DFT results

[MACE-MPA-0 (machine-learned potential)] In2Ga2P2SbAs [Pmm2], 1:1 superlattice: Debye characteristic temperature from elastic data = 258.4 K
[DFT (PBE)] Zr2SnSiO8 [I-4m2]: electron band mass = 0.72 m₀
[PET-OMat-S (machine-learned potential)] PbSiC2 [P6_3mc]: cell volume per atom = 14.4 Å3/atom
[DFT (PBE)] PdPtBiSn [P-6m2], 2 + 2 superlattice (remark: doubtful: the k-mesh, or the interpolation on it, may be too coarse): near-Fermi-level density of states (DOS, window half-width ≈ 0.4 eV) = 0.489 states/eV per atom